We ran r2SCAN+U on Cr₂Ca₃Si₄O₁₄ (C2/c) and found that its 44 component of the elastic stiffness tensor in Voigt notation is 37.5 GPa, its 55 component of the elastic stiffness tensor in Voigt notation is 66.5 GPa, its 66 component of the elastic stiffness tensor in Voigt notation is 64.3 GPa, its 15 component of the elastic stiffness tensor in Voigt notation is 13.1 GPa, its 25 component of the elastic stiffness tensor in Voigt notation is 16.7 GPa and its 35 component of the elastic stiffness tensor in Voigt notation is 7.5 GPa. We ran DFT-r2SCAN on LaYFe2Si4 (Pm) and found that its 44 component of the elastic stiffness tensor in Voigt notation is 76.1 GPa, its 55 component of the elastic stiffness tensor in Voigt notation is 66.8 GPa, its 66 component of the elastic stiffness tensor in Voigt notation is 67.9 GPa, its 15 component of the elastic stiffness tensor in Voigt notation is -9.1 GPa, its 25 component of the elastic stiffness tensor in Voigt notation is 18.8 GPa and its 35 component of the elastic stiffness tensor in Voigt notation is -17.8 GPa. When Y2Au3Ga2 (C2/m) is calculated with DFT-r2SCAN, the 46 component of the elastic stiffness tensor in Voigt notation is 4.1 GPa. When Co₄Zr₅ (C2/m) is calculated with DFT-r2SCAN, the 11 component of the elastic stiffness tensor in Voigt notation is 139 GPa, the 12 component of the elastic stiffness tensor in Voigt notation is 114 GPa, the 13 component of the elastic stiffness tensor in Voigt notation is 120 GPa, the 22 component of the elastic stiffness tensor in Voigt notation is 151 GPa, the 23 component of the elastic stiffness tensor in Voigt notation is 125 GPa and the 33 component of the elastic stiffness tensor in Voigt notation is 163 GPa. When Ag₂IrBa₆ (P2₁/c) is calculated with DFT-r2SCAN, the 11 component of the elastic stiffness tensor in Voigt notation is 23.0 GPa, the 12 component of the elastic stiffness tensor in Voigt notation is 10.0 GPa, the 13 component of the elastic stiffness tensor in Voigt notation is 8.3 GPa, the 22 component of the elastic stiffness tensor in Voigt notation is 26.6 GPa, the 23 component of the elastic stiffness tensor in Voigt notation is 12.8 GPa and the 33 component of the elastic stiffness tensor in Voigt notation is 19.6 GPa. When AgCrF6 (P-1) is calculated with r2SCAN+U+rVV10, the 44 component of the elastic stiffness tensor in Voigt notation is 21.7 GPa, the 55 component of the elastic stiffness tensor in Voigt notation is 38.4 GPa, the 66 component of the elastic stiffness tensor in Voigt notation is 21.1 GPa, the 14 component of the elastic stiffness tensor in Voigt notation is -13.5 GPa, the 15 component of the elastic stiffness tensor in Voigt notation is 15.0 GPa and the 16 component of the elastic stiffness tensor in Voigt notation is 0.4 GPa. We ran r2SCAN+U on CoZnSrF₆ (P3̄1c) and found that its 11 component of the elastic stiffness tensor in Voigt notation is 116 GPa, its 12 component of the elastic stiffness tensor in Voigt notation is 66.9 GPa, its 13 component of the elastic stiffness tensor in Voigt notation is 60.5 GPa, its 33 component of the elastic stiffness tensor in Voigt notation is 84.0 GPa, its 44 component of the elastic stiffness tensor in Voigt notation is 38.8 GPa and its 15 component of the elastic stiffness tensor in Voigt notation is 12.3 GPa. We ran r2SCAN+U on TiV2MoO6 (R3) and found that its 15 component of the elastic stiffness tensor in Voigt notation is 34.1 GPa. When ReY₃B₇ (Cmcm) is calculated with DFT-r2SCAN, the 44 component of the elastic stiffness tensor in Voigt notation is 163 GPa, the 55 component of the elastic stiffness tensor in Voigt notation is 173 GPa and the 66 component of the elastic stiffness tensor in Voigt notation is 141 GPa. When Mn3FeO8 (P63mc) is calculated with r2SCAN+U, the 11 component of the elastic stiffness tensor in Voigt notation is 294 GPa, the 12 component of the elastic stiffness tensor in Voigt notation is 90.1 GPa, the 13 component of the elastic stiffness tensor in Voigt notation is 78.5 GPa, the 33 component of the elastic stiffness tensor in Voigt notation is 188 GPa and the 44 component of the elastic stiffness tensor in Voigt notation is 65.7 GPa. When Zn₂AgNb (P4/mmm) is calculated with DFT-r2SCAN, the 11 component of the elastic stiffness tensor in Voigt notation is 221 GPa, the 12 component of the elastic stiffness tensor in Voigt notation is 79.5 GPa, the 13 component of the elastic stiffness tensor in Voigt notation is 105 GPa, the 33 component of the elastic stiffness tensor in Voigt notation is 160 GPa, the 44 component of the elastic stiffness tensor in Voigt notation is 85.5 GPa and the 66 component of the elastic stiffness tensor in Voigt notation is 25.5 GPa. When MoW₂Nb (Immm) is calculated with DFT-r2SCAN, the 11 component of the elastic stiffness tensor in Voigt notation is 481 GPa, the 12 component of the elastic stiffness tensor in Voigt notation is 167 GPa, the 13 component of the elastic stiffness tensor in Voigt notation is 164 GPa, the 22 component of the elastic stiffness tensor in Voigt notation is 435 GPa, the 23 component of the elastic stiffness tensor in Voigt notation is 219 GPa and the 33 component of the elastic stiffness tensor in Voigt notation is 423 GPa. When MnLiCs₂O₄ (Cmc2₁) is calculated with r2SCAN+U, the 11 component of the elastic stiffness tensor in Voigt notation is 82.7 GPa, the 12 component of the elastic stiffness tensor in Voigt notation is 18.2 GPa, the 13 component of the elastic stiffness tensor in Voigt notation is 16.2 GPa, the 22 component of the elastic stiffness tensor in Voigt notation is 46.6 GPa, the 23 component of the elastic stiffness tensor in Voigt notation is 20.6 GPa and the 33 component of the elastic stiffness tensor in Voigt notation is 65.0 GPa. When Nb2CrSi6 (C222) is calculated with DFT-r2SCAN, the 11 component of the elastic stiffness tensor in Voigt notation is 372 GPa, the 12 component of the elastic stiffness tensor in Voigt notation is 61.6 GPa, the 13 component of the elastic stiffness tensor in Voigt notation is 58.7 GPa, the 22 component of the elastic stiffness tensor in Voigt notation is 321 GPa, the 23 component of the elastic stiffness tensor in Voigt notation is 94.8 GPa and the 33 component of the elastic stiffness tensor in Voigt notation is 419 GPa. When SnSe (P2₁/m) is calculated with r2SCAN+rVV10, the 44 component of the elastic stiffness tensor in Voigt notation is 16.5 GPa, the 55 component of the elastic stiffness tensor in Voigt notation is 16.5 GPa, the 66 component of the elastic stiffness tensor in Voigt notation is 39.1 GPa, the 15 component of the elastic stiffness tensor in Voigt notation is -4.0 GPa, the 25 component of the elastic stiffness tensor in Voigt notation is -1.1 GPa and the 35 component of the elastic stiffness tensor in Voigt notation is -1.4 GPa. When Ga₂Cu₃Sr₂ (C2/m) is calculated with DFT-r2SCAN, the 46 component of the elastic stiffness tensor in Voigt notation is 2.5 GPa. When PdRh₂La₄ (I4̄2d) is calculated with DFT-r2SCAN, the 11 component of the elastic stiffness tensor in Voigt notation is 92.6 GPa, the 12 component of the elastic stiffness tensor in Voigt notation is 39.3 GPa, the 13 component of the elastic stiffness tensor in Voigt notation is 42.8 GPa, the 33 component of the elastic stiffness tensor in Voigt notation is 93.2 GPa, the 44 component of the elastic stiffness tensor in Voigt notation is 11.9 GPa and the 66 component of the elastic stiffness tensor in Voigt notation is 10.8 GPa. When ordered Cs₀.₅Rb₁.₅CuAs (Pm) is calculated with r2SCAN+rVV10, the 46 component of the elastic stiffness tensor in Voigt notation is 4.8 GPa. When LiBS₂O₈ (Pc) is calculated with DFT-r2SCAN, the 11 component of the elastic stiffness tensor in Voigt notation is 65.0 GPa, the 12 component of the elastic stiffness tensor in Voigt notation is 8.9 GPa, the 13 component of the elastic stiffness tensor in Voigt notation is 21.0 GPa, the 22 component of the elastic stiffness tensor in Voigt notation is 46.9 GPa, the 23 component of the elastic stiffness tensor in Voigt notation is 31.9 GPa and the 33 component of the elastic stiffness tensor in Voigt notation is 93.3 GPa. We ran r2SCAN+rVV10 on AlPS₄ (I222) and found that its 44 component of the elastic stiffness tensor in Voigt notation is 10.1 GPa, its 55 component of the elastic stiffness tensor in Voigt notation is 8.3 GPa and its 66 component of the elastic stiffness tensor in Voigt notation is 2.4 GPa. We ran DFT-r2SCAN on Ga₃AgPt₄Y₂ (P4̄m2) and found that its 11 component of the elastic stiffness tensor in Voigt notation is 158 GPa, its 12 component of the elastic stiffness tensor in Voigt notation is 130 GPa, its 13 component of the elastic stiffness tensor in Voigt notation is 119 GPa, its 33 component of the elastic stiffness tensor in Voigt notation is 176 GPa, its 44 component of the elastic stiffness tensor in Voigt notation is 23.2 GPa and its 66 component of the elastic stiffness tensor in Voigt notation is 67.5 GPa. When YTiSbO6 (P312) is calculated with DFT-r2SCAN, the 11 component of the elastic stiffness tensor in Voigt notation is 305 GPa, the 12 component of the elastic stiffness tensor in Voigt notation is 142 GPa, the 13 component of the elastic stiffness tensor in Voigt notation is 107 GPa, the 33 component of the elastic stiffness tensor in Voigt notation is 191 GPa, the 44 component of the elastic stiffness tensor in Voigt notation is 81.5 GPa and the 15 component of the elastic stiffness tensor in Voigt notation is 24.1 GPa. We ran DFT-r2SCAN on CoRh5Ir2 (I4/mmm) and found that its 11 component of the elastic stiffness tensor in Voigt notation is 458 GPa, its 12 component of the elastic stiffness tensor in Voigt notation is 199 GPa, its 13 component of the elastic stiffness tensor in Voigt notation is 205 GPa, its 33 component of the elastic stiffness tensor in Voigt notation is 443 GPa, its 44 component of the elastic stiffness tensor in Voigt notation is 204 GPa and its 66 component of the elastic stiffness tensor in Voigt notation is 203 GPa. When Cr₂O₉P₂ (Pnma) is calculated with r2SCAN+U, the 44 component of the elastic stiffness tensor in Voigt notation is 40.3 GPa, the 55 component of the elastic stiffness tensor in Voigt notation is 16.5 GPa and the 66 component of the elastic stiffness tensor in Voigt notation is 50.4 GPa.